DFT results

Crystal	Case	Theory	Remark	Harmonic wavenumber [cm-1]
H-capped (001) face of silicon with 2×1 periodicity	band of the rock of SiH2 bonded to two Si (the higher in wavenumber of 2 such; one mode per cell) at the reacting site before the step H* + H* → H2(g) (with both atoms from the first of two neighbouring top atoms that aren't dimerised (SiH-H and SiH-H); each site atom also has an outer H), cell covering 2.4 square nanometres	rev-vdW-DF2	less sure, as it couples to atoms that were held	413
alpha-quartz silica	C_{O}–Sn_{Si} center, charge -1, C1 symmetry, local vibrational mode: the only one, mainly a stretch of Si-C, in a phonon gap	HSE06 at r²SCAN's lattice	its lab check passed, but had no case like this	967